* In2Se2S (space group R3m): r2SCAN with spin-orbit coupling Rashba contribution to the spin texture at the conduction band edge (r2SCAN) 100 %, fraction of the CBM spin texture along a single axis (r2SCAN) 50 %, r2SCAN overall share of conduction-band-edge spins along a single axis 50 %, r2SCAN VBM valley splitting 0.000 meV